DFT results

OsIr2ZnGa2Ge2 [Pnn2] | r2SCAN | E_form -0.28 eV/atom